Computed values

Sc₂W₃Ge₄ (space group No. 62) | r2SCAN meta-GGA | density 10.46 g/cm^3 | cohesive energy (E_coh) 5.65 eV atom⁻¹ | DOS at the Fermi level 0.37 per eV per atom
AlGeO₃ (space group No. 162) | HSE06 hybrid DFT | calculated smallest direct band-gap energy Eg,dir 5.09 eV
Mg₇Pd₂Ga₂ (401) (space group No. 12) | r2SCAN meta-GGA | E_surf 0.82 J m-2
Mg2CdZnSe4 (space group I-42m) | r2SCAN meta-GGA | net spin moment 0.00 Bohr magnetons per atom
Lu₂AsTe (101̄4) (space group No. 166) | r²SCAN+rVV10 | WF 3.12 eV
Ba₃Fe₂O₆ (space group No. 14) | r2SCAN meta-GGA | surface energy weighted by Wulff facet area fractions 0.66 J m-2 | proportion of the equilibrium particle surface occupied by the dominant facet type 32 % | ECS flatness 1.193 | elongation of the equilibrium morphology 1 | sphericity of the equilibrium crystal shape 0.90 | E_f of a 5 nm nanoparticle -2.328 eV atom⁻¹
ZrSn₂O₆ (space group No. 162) | an optimally tuned hybrid (PBE-based) | optimally tuned short-range exact-exchange fraction 24.8 % | spread of the Wannier function used for tuning 0.96 Å²
Pr2Te4O11 (space group C2/c) | HSE06 hybrid DFT | static relative permittivity 18.8